1. tetragonal La2Y2CBi2 (I4/mmm): r²SCAN+rVV10 mean imaginary dielectric constant ε₂ due to interband transitions at wavelengths of 800 to 2500 nm 15